Simulation summary

When MgZnCd5Te7 (Cm) (at p = 1 GPa) is calculated with HSE06, the distance from cadmium to the furthest atom in its first coordination sphere is 2.821 angstrom and the volumetric strain is -2.343 %.
When MgCdInBi (Pmmm) (-1.6% uniaxial strain along [001]) is calculated with r2SCAN, the distance from cadmium to the furthest atom in its first coordination sphere is 3.429 angstrom.
When ordered CdS0.25Se0.75 (Pmn21) (at p = 1.5 GPa) is calculated with HSE06, the distance from cadmium to the furthest atom in its first coordination sphere is 2.640 angstrom and the volumetric strain is -2.664 %.
We ran r2SCAN on ordered Cd0.25Zn0.75Se0.25Te0.75 (Amm2) (+1% (010) biaxial strain) and found that its distance from cadmium to the furthest atom in its first coordination sphere is 2.818 angstrom and its out-of-plane strain ε⊥ for the (010) orientation is -0.743 %.
We ran HSE06 on ordered Cd0.5Zn0.5Se0.5Te0.5 (I212121) (at p = 8 GPa) and found that its distance from cadmium to the furthest atom in its first coordination sphere is 2.699 angstrom and its volumetric strain is -11.68 %.
We ran HSE06 on Cd5ZnSeS3Te2 (Cm) (-3% biaxial strain in the (010) plane) and found that its distance from cadmium to the furthest atom in its first coordination sphere is 2.805 angstrom and its out-of-plane strain ε⊥ for the (010) orientation is 3.235 %.
When PbCd3S4 (Cm) (+2% biaxial strain in the (100) plane) is calculated with HSE06, the distance from cadmium to the furthest atom in its first coordination sphere is 2.670 angstrom and the out-of-plane strain ε⊥ for the (100) orientation is -0.715 %.
When Pb3CdTe4 (Pmmm) (-2% (001) biaxial strain) is calculated with r2SCAN, the distance from cadmium to the furthest atom in its first coordination sphere is 3.173 angstrom and the out-of-plane strain ε⊥ for the (001) orientation is 1.407 %.
We ran HSE06 on Li2CdGeSe2Te2 (Fmm2) (+1% (010) biaxial strain) and found that its distance from cadmium to the furthest atom in its first coordination sphere is 2.823 angstrom and its out-of-plane strain ε⊥ for the (010) orientation is -0.557 %.
When ordered Cd0.25Zn0.75Se0.75Te0.25 (Pmm2) ([010] axis strained uniaxially by +1.2%) is calculated with HSE06, the distance from cadmium to the furthest atom in its first coordination sphere is 2.652 angstrom and the average strain perpendicular to the loading direction is -0.359 %.